DFT results

Crystal  Space group  Case  Method  Remark  Result
In2Al2GaN4As  Imm2, No. 44  -  HSE06  -  D(E) averaged from about 0.2 eV below to about 0.2 eV above EF 0.021 states/eV per atom
Mg2LaPt2  I4/mmm, No. 139  -  PBEsol  -  D(E) averaged from about 0.2 eV below to about 0.2 eV above EF 0.446 states/eV per atom; Hill shear modulus 22.38 GPa; E_VRH 62.13 GPa; C11 116.2 GPa; C12 74.51 GPa; C13 75.96 GPa
In3Pb  Pm-3m, No. 221  -  N12-SX  doubtful  D(E) averaged from about 0.2 eV below to about 0.2 eV above EF 0.313 states/eV per atom; average vF 13.61 10⁵ m/s
CdSn2As2  R-3m  +4.5% shear strain between [11-20] and [1-100]  HSE06  -  D(E) averaged from about 0.2 eV below to about 0.2 eV above EF 0.250 states/eV per atom; energy difference ΔE with respect to the unstrained lattice 4.319 meV per atom; shear stress σs 1.300 GPa
SrCrF6  R-3m, No. 166  -  LDA  -  D(E) averaged from about 0.2 eV below to about 0.2 eV above EF 0.881 states/eV per atom; spin polarisation of the electronic states near the Fermi level 100 %; maximum local spin moment 1.862 μB
TiSTe  P-3m1, No. 164  (0001) in-plane biaxial strain of -3%  TM  -  D(E) averaged from about 0.2 eV below to about 0.2 eV above EF 0.487 states/eV per atom
ScGe2SbSe5  P3m1  -  r2SCAN+rVV10  -  D(E) averaged from about 0.2 eV below to about 0.2 eV above EF 0.163 states/eV per atom
PtNiGe2Si2  R-3m, No. 166  ε = +2.4% along [0001], all other strain components zero  PBEsol  -  D(E) averaged from about 0.2 eV below to about 0.2 eV above EF 0.351 states/eV per atom; energy difference ΔE with respect to the unstrained lattice 4.515 meV per atom; uniaxial stress (+ tensile, − compressive) 3.739 GPa
TaVSi2P2  P4mm, No. 99  constrained to the TaVSi2As2 lattice  r2SCAN  -  D(E) averaged from about 0.2 eV below to about 0.2 eV above EF 0.276 states/eV per atom
Ti2V3C4  C2/m, No. 12  under 12 GPa  HISS  -  D(E) averaged from about 0.2 eV below to about 0.2 eV above EF 0.270 states/eV per atom
Zr2S  P63/mmc, No. 194  +1.5% axial strain in the [0001] direction  r2SCAN+SOC  -  D(E) averaged from about 0.2 eV below to about 0.2 eV above EF 0.432 states/eV per atom; energy difference ΔE with respect to the unstrained lattice 3.201 meV per atom; uniaxial stress (+ tensile, − compressive) 3.231 GPa
YRuGa5  P4/mmm  -  vdW-DF3-opt2  -  D(E) averaged from about 0.2 eV below to about 0.2 eV above EF 0.343 states/eV per atom